Calculated properties

[PBEsol] polar orthorhombic (Pca2_1) Hf0.5Zr0.5O2, Mg on 3.12% of cation sites, compensating O vacancies on 1.56% of O sites, uncompensated O vacancies on 3.12% of O sites, zero external stress, one Zr16Hf15MgO61 SQS supercell, one domain, index 1 for the long axis and 3 for the polar axis, pointing along P relative to fluorite (remark: not checked against measurements): piezoelectric constant e33 = -1.27 C m⁻², piezoelectric constant e31 = -0.80 C m⁻², piezoelectric constant e32 = -1.16 C m⁻², piezoelectric constant e15 = 0.00 C m⁻², piezoelectric constant e24 = 0.94 C m⁻²
[rev-vdW-DF2] adsorbate-free Pt(111) surface, ordered monolayer of the thiol C6H6S (R-SH → RS* + ½ H2, R = phenyl), packing density 4.28 molecules/nm², 2 per supercell (remark: this kind of calculation missed its lab check; such changes were mostly too negative): coating-induced work function change = -2.23 eV
[B3LYP-D4/C-PCM with no outer waters] [GeCl3(OH)3]²⁻ in aqueous solution, octahedral coordination, spin singlet: shortest Ge–Cl bond length = 2.442 Å, length of the longest germanium–chlorine bond = 2.447 Å, Ge–OH bond length = 1.860 Å
[r2SCAN] single SnTe sheet adopting the SnS crystal structure, +4% uniaxial armchair strain, no in-plane Poisson relaxation, optimization started from the polar phase (remark: not checked against measurements): 2D stress in the armchair direction (tensile positive) = 0.52 N/m, 2D normal stress along the zigzag axis (tension positive, compression negative) = 0.55 N/m
[transition-state theory on r2SCAN+rVV10] Cu(111) (clean surface), reaction [C6H5S]* + HfCp(NMe2)3 → NMe2* + [C6H5S]Hf(C5H5)(NMe2)2 (HfCp(NMe2)3 = (cyclopentadienyl)tris(dimethylamido)hafnium) at a full inhibitor layer of benzenethiol (bound by PhSH → C6H5S* + ½ H2; 5.4 per nm²), surface cell area 1.48 nm², p = 10 Pa (remark: not checked against measurements; a surface atom is drawn up, over an unknown barrier; an inhibitor lifts off the surface, over an unknown barrier; from a constrained structure, not a true saddle; the product can fall back, so it assumes a further step that takes 1 s; with estimated vibrations): log10 of the site-normalised net rate (s⁻¹) at 150 °C, parallel reactions not considered = -28.6, log10 of the site-normalised net rate (s⁻¹) at 250 °C, parallel reactions not considered = -23.2, log10 of the site-normalised net rate (s⁻¹) at 350 °C, parallel reactions not considered = -19.1
[r2SCAN] amorphous InGaZnO4 of low density (5.53 g/cm³), In atom (neighbours O at 2.07, 2.08, 2.14, 2.17, 2.28 and 2.35 Å; nearest metal Zn at 2.90 Å; 3.81 Å from the defect) at interstitial H (charge 0; as H on metal; nearest metals Zn at 1.8 Å, In at 2.2 Å, In at 3.0 Å, Zn at 3.1 Å and Zn at 3.3 Å) (remark: a learned potential made the glass; the structure isn't a minimum in HSE06; this method's Ga and In couplings were 30 to 70% too small in two measured radicals; the isotropic part lacks core polarization; this form is never the stable one in HSE06): Fermi contact term for ¹¹⁵In = -61.0 MHz, principal ¹¹⁵In hyperfine coupling constant of least magnitude = -59.3 MHz, ¹¹⁵In hyperfine coupling tensor principal component (intermediate in magnitude) = -61.5 MHz, ¹¹⁵In hyperfine interaction along the principal axis of strongest coupling = -62.1 MHz
[HSE06 on r2SCAN+rVV10 geometries] freestanding (110)-oriented monoclinic ZrO2 (P21/c) thin film with a thickness of 8 cation layers, 39 Å² surface cell, each side modified by 1 × (−3 O, +2 N) (remark: not checked against measurements; the k-mesh can miss a band edge): two-surface average ionization energy (IE) = 5.56 eV, electron affinity averaged over both surfaces = 1.46 eV, computed electronic band gap (counting any surface states) = 4.1 eV
[a collision-limit estimate on ωB97M(2)//PBE0-D3(BJ) with Lindemann falloff] gas-phase reaction Ir(EtCp)(chd) → Ir(chd) + EtCp, chd: 1,3-cyclohexadiene (remark: not checked against measurements): log₁₀ kub (s⁻¹), upper bound at T = 300 °C and p(N2) = 100 Pa = -29.7
[transition-state theory on optB88-vdW//r2SCAN+rVV10] bare TiN(100), reaction RuCp2 → C10H9Ru* + H* (by C-H scission, with the H going to the surface's N; RuCp2 = bis(cyclopentadienyl)ruthenium) at a full inhibitor layer of ethanol (bound by EtOH → C2H5O* + ½ H2; 6.7 per nm²), less one molecule per cell,, 1.78 nm² cell, gas at 10 Pa (remark: not checked against measurements; a lower path may exist; its electronic state is in doubt; the product can fall back, so it assumes a further step that takes 1 s; with estimated vibrations): log10 of the site-normalised net rate (s⁻¹) at 150 °C, parallel reactions not considered = -30.5, log10 of the site-normalised net rate (s⁻¹) at 250 °C, parallel reactions not considered = -27.0, log10 of the site-normalised net rate (s⁻¹) at 350 °C, parallel reactions not considered = -24.6
[RPBE + transition-state theory with a kT/h prefactor] threefold-coordinated Ga atom with one dangling bond and three N neighbours, near the interface between Al2SiO5 and GaN(0001), 0.9 Å into the GaN from interface 1, the Ga face, (0001), of GaN against Al2SiO5, total charge 0, reaction: Ga• + HF → Ga-F + H (remark: one path at one site in one model; not checked against measurements): log10 of the ZPE-corrected reverse rate constant in s⁻¹ at 125 °C = 5.1, log10 of the ZPE-corrected reverse rate constant in s⁻¹ at 400 °C = 8.5
[r2SCAN] interstitial O at the Σ9 (221)[1-10] symmetric tilt grain boundary in CsCl-type RuAl, one solute atom per 0.80 nm² (remark: not checked against measurements): Rice-Wang change in work of separation per solute atom, solute at its most stable site on either fracture surface (negative if embrittling) = -0.86 eV, ΔW_sep (solute at its lowest-energy fracture-surface site) = -0.17 J m-2, E(solute at its most stable site on either fracture surface) − E(solute on an interstitial site in bulk RuAl) = -2.15 eV
[r2SCAN] asymmetric 27.8° grain boundary (2 -8 7)/(-10 4 1) (Σ13) in fluorite NiSi2 (remark: not checked against measurements): grain boundary energy = 1.08 J m-2
[TASK] O-vacancy defect near the Hf0.5Zr0.5O2(100) (orthorhombic)/SiO2 (amorphous) interface, 0.4 Å from interface 2 on the o-Hf0.5Zr0.5O2 side, site with 1 Hf and 1 Zr neighbours (remark: one site in one model; the same calculation in HSE06 missed its lab check): trap level Et(+2/0) referenced to EV of orthorhombic Hf0.5Zr0.5O2 = 4.12 eV
[r2SCAN] monoclinic HfO2, (Al_Hf–H_i) defect complex, charge 0, C1 symmetry, atom: the defect's Al, with 6 O and 1 H as neighbours: highest single-atom vibrational wavenumber with all other atoms frozen = 426 cm⁻¹, single-atom vibrational frequency along the axis of intermediate stiffness with all other atoms frozen = 361 cm⁻¹, Einstein-oscillator wavenumber ν̃_E for one atom vibrating along its axis of smallest force constant in an otherwise rigid lattice = 347 cm⁻¹
[transition-state theory on rev-vdW-DF2//r2SCAN+rVV10] a-SiO2 surface at a coverage of 4.1 Si-CH3 nm⁻², etch step (*O)3Si(CH3) + HCl(g) → (*O)2SiCl(CH3) + *OH (HCl breaking the Si-O back bond), Si center with bond distances of 1.61, 1.64 and 1.66 Å to O and 1.84 Å to C before reaction, 1.66 Å bond cleaved, 1.45 nm² simulation cell (remark: r2SCAN+rVV10 missed its lab check on barriers; may include the release of crowding strain; one patch of a glass that a learned potential made; one site of one small amorphous model): log10 of the elementary-step rate per free surface site in s⁻¹ from the gas at p = 1 Torr and T = 25 °C = -15.4, log10 of the elementary-step rate per free surface site in s⁻¹ from the gas at p = 1 Torr and T = 250 °C = -7.9, log10 of the elementary-step rate per free surface site in s⁻¹ from the gas at p = 1 Torr and T = 600 °C = -3.7, log10(k/s⁻¹) for barrier crossing from the adsorbed state at 25 °C = -11.7, log10(k/s⁻¹) for barrier crossing from the adsorbed state at 250 °C = -1.8, log10(k/s⁻¹) for barrier crossing from the adsorbed state at 600 °C = 3.4
[PBEsol ΔSCF on HSE06 geometries] amorphous In3GaZn2O8 with an amorphous Al2O3 overlayer, O atom (bonded to 1 Al at 1.74 Å and 2 In at 2.00 to 2.14 Å; 2.2 Å into the amorphous In3GaZn2O8 from the interface) in a stack (remark: atoms' shifts narrowly missed their lab check; one small model of the interface): O 1s chemical shift from the average binding energy in the bulk-like region of the amorphous In3GaZn2O8 = -0.30 eV, initial-state (IS) term of the O 1s core-level shift (CLS) with the mean line inside the amorphous In3GaZn2O8 taken as zero = -0.88 eV, final-state term of ΔEB(O 1s) relative to the mean line inside the a-In3GaZn2O8 = 0.58 eV